compound  symmetry  system  functional  remark  isotropic ³¹P hyperfine coupling constant [MHz]  dipolar ³¹P hyperfine coupling T (A∥ = A_iso + 2T) [MHz]
zinc-blende GaP  F-43m  (S_P–S_P) defect complex, charge +1, spin 1/2, about C2v symmetry, nucleus: P with 4 Ga at 2.32 to 2.36 Å, 6.0 Å from the atom with the most spin, mean of 2 alike  DD-PBE0 on HSE06 geometries  this charge is never the stable one; the isotropic part lacks core polarization  62.0  2.94